{"formula": "2H-SiC", "sg": "P63mc", "xc": "r2SCAN", "calculated density [g/cc]": 3.22, "decomposition energy ΔE_d (compound minus competing phases) [meV atom⁻¹]": -295, "cohesion energy [eV/atom]": 6.44, "expt.": "density 3.2 g/cm³ (2H wurtzite, single crystal, X-ray density, X-ray diffraction); SiC (zincblende, F-43m): cohesive energy 6.15 eV per atom"}
{"formula": "niobium nickel boride (NbNiB3)", "sg": "Cmcm", "xc": "r2SCAN", "calculated density [g/cc]": 6.93, "decomposition energy ΔE_d (compound minus competing phases) [meV atom⁻¹]": 41, "cohesion energy [eV/atom]": 6.47, "D(E_F) [per eV per atom]": 0.45}
{"formula": "Na3Pd intermetallic", "sg": "Fm-3m", "xc": "r2SCAN", "calculated density [g/cc]": 3.19, "decomposition energy ΔE_d (compound minus competing phases) [meV atom⁻¹]": 85, "cohesion energy [eV/atom]": 1.82, "D(E_F) [per eV per atom]": 0.35}
{"formula": "SrS3", "sg": "P-421m", "xc": "r2SCAN", "calculated density [g/cc]": 3.38, "decomposition energy ΔE_d (compound minus competing phases) [meV atom⁻¹]": 40, "cohesion energy [eV/atom]": 3.86}
{"formula": "SrMg5Sn2", "sg": "Immm", "xc": "r2SCAN", "calculated density [g/cc]": 3.51, "decomposition energy ΔE_d (compound minus competing phases) [meV atom⁻¹]": 46, "cohesion energy [eV/atom]": 2.40, "D(E_F) [per eV per atom]": 0.28}
{"formula": "Sc2WO6", "sg": "P321", "xc": "r2SCAN", "calculated density [g/cc]": 5.84, "decomposition energy ΔE_d (compound minus competing phases) [meV atom⁻¹]": -9, "cohesion energy [eV/atom]": 6.88}
{"formula": "yttrium iron silicide (YFeSi)", "sg": "P4/nmm", "xc": "r2SCAN", "calculated density [g/cc]": 5.18, "decomposition energy ΔE_d (compound minus competing phases) [meV atom⁻¹]": 54, "cohesion energy [eV/atom]": 5.04, "D(E_F) [per eV per atom]": 0.68}
{"formula": "zirconium niobium telluride (ZrNbTe4)", "sg": "C2/m", "xc": "r2SCAN+rVV10", "calculated density [g/cc]": 6.66, "decomposition energy ΔE_d (compound minus competing phases) [meV atom⁻¹]": 47, "cohesion energy [eV/atom]": 4.52, "D(E_F) [per eV per atom]": 0.53}